First-principles data

Bi3LiO4Br2 (Amm2, No. 38) by optB86b-vdW -> calculated density 7.49 g cm⁻³, energy above the convex hull of competing phases -41 meV atom⁻¹
CoN (F-43m, No. 216) by DFT (r2SCAN) -> calculated density 6.31 g cm⁻³, cohesive energy 4.65 eV/atom, N(EF) 0.471 per eV per atom